Simulation summary

We ran r2SCAN on D0a MoNi$_{3}$ (-2.4% biaxial strain in the (010) plane) and found that its average DOS within approximately ±0.2 eV of the Fermi level is 0.904 states/eV per atom, its strain energy E$_{s}$ is 20.18 meV per atom and its mean biaxial stress (tension positive) is -11.27 GPa.
When O$_{2}$Y (C2/m, no. 12) is calculated with HSE06, the computed direct gap E$_{g}$,dir is 5.956 eV and the median ħω of optical transitions is 11.60 eV.
When NbIr2Al3 (P4/mmm) is calculated with LDA, the formation energy per atom is -0.72 eV atom⁻¹.
When NaAg3HfO4 (P-43m) is calculated with MACE-MPA-0 (machine-learned potential), the formation energy per atom is -1.21 eV atom⁻¹.
We ran LDA on NiP$_{2}$U (P4/nmm, no. 129) (+1% biaxial strain in the (001) plane) and found that its computed bandgap energy is 0.00 eV.
When Pb2CdSnS4 (P4mm) (+1% biaxial strain in the (001) plane) is calculated with PBEsol, the average volume per atom is 24.3 Å³ per atom.
We ran r2SCAN on CoMn (Pnma) and found that its B$_{0}$ is 308 GPa.
When CoNi$_{2}$Pt$_{2}$Ru$_{3}$ (I4mm, no. 107) is calculated with r2SCAN, the average volume per atom is 13.0 Å³ per atom.
When AgAuTi (I4mm, no. 107) is calculated with PBEsol, the formation energy per atom is -0.26 eV atom⁻¹.
We ran HSE06 on delafossite CuN$_{2}$Nb (remark: doubtful) and found that its formation energy per atom is -0.50 eV atom⁻¹.
We ran PBEsol on Cu2Co2In3Sn (Pmm2) (on the lattice of Cu2Au2In3Sn) and found that its average DOS within approximately ±0.2 eV of the Fermi level is 0.834 states/eV per atom, its near-E$_{F}$ spin polarization is -48.02 % and its largest atomic spin magnetic moment is 1.381 μ_B.
We ran HISS+SOC on TaP (I41md) (+1.6% uniaxial strain along [110], other dimensions held) and found that its strain energy E$_{s}$ is 6.199 meV per atom and its uniaxial normal stress (compression negative) is 7.821 GPa.